Computed values

With MACE-MPA-0 (machine-learned potential), we obtain for BaCaTaNbO₆ (No. 216) (+1% axial strain in the [001] direction) an atomic volume of 13.7 A^3/atom. With GGA-PBEsol, we obtain for Ga₄Al₂PSb₅ (No. 146) (ε_biax = -4.5% in the (10-10) plane, all other strains zero) a ΔE vs. the undeformed cell of 51.26 meV atom⁻¹ and a mean in-plane stress (negative in compression) of -7.121 GPa. Calculations on Pb₂Cd₃SnS₆ (No. 156) with PET-OMAD-S (machine-learned potential) yield a C44 of 35.96 GPa, a Poisson's ratio (Hill) of 0.317, a polycrystalline longitudinal elastic wave velocity v_l of 3.899 km s⁻¹, a polycrystalline transverse sound velocity of 2.019 km s⁻¹ and a Debye temperature from elastic constants of 239.4 K. Calculations on a freestanding sheet of InSiTe₃ with HSEsol yield a conduction-band effective mass of 0.33 m0. With r²SCAN, we obtain for AgZn₅Ga₄ (No. 166) an electronic density of states near the Fermi level (within about 0.2 eV) of 0.268 states/eV per atom. Calculations on In₃Sb₂As (No. 139) (-0.8% axial strain in the [110] direction) with r²SCAN yield an average transverse strain of 0.154 %. Calculations on RhPt₃ (No. 221) ((001) in-plane biaxial strain of +1.2%) with r2SCAN-L yield an atomic volume of 15.4 A^3/atom. Calculations on In₃Ga₂AlP₆ (No. 6) ([010]–[100] shear strain: +2.25%) with HSE06@PBE yield a calculated bandgap of 1.86 eV.